{"compound": "alpha-elemental bismuth (11-20)", "system": "thickness t = 13.7 Å", "experiment": "Bi (rhombohedral, R-3m): work function = 4.34 eV", "method": "optB88-vdW", "E_vac − E_F [eV]": 4.08}
{"compound": "HfSe5TeZr2", "space_group": "#8", "system": "2D sheet, 2 monolayers", "method": "PBE+D3(BJ)", "remark": "doubtful", "E_vac − E_F [eV]": 5.07}